monoclinic Ba₂CaGe₃La₃Sn₃ [C2, #5] was studied in HSE03 (remark: doubtful: it includes the strain energy of another functional's geometry), where its excess enthalpy over a mechanical mixture of Amm2 CaLaGeSn and Amm2 BaLaGeSn equals 14.34 meV per atom.

monoclinic BaCa₂Ge₃La₃Sn₃ [C2, #5] was studied in HSE03 (remark: doubtful: it includes the strain energy of another functional's geometry), where its excess enthalpy over a mechanical mixture of Amm2 CaLaGeSn and Amm2 BaLaGeSn equals 13.93 meV per atom.